Crystal & Symmetry & System & Theory & Calculated maximum gap around the Fermi energy [eV] & Calculated highest occupied to lowest unoccupied eigenvalue gap [eV] \\
\hline
monoclinic BaC$_2$ & C2/c, no. 15 & $\mathrm{Sr_{Ba}}$ defect, 1/8 substitution & HSE06 & 3.421 & 3.421 \\
spinel CdIn2O4 & Fd-3m & Ga substituting for In, 25% Ga & HSE06 & 2.606 & 2.606 \\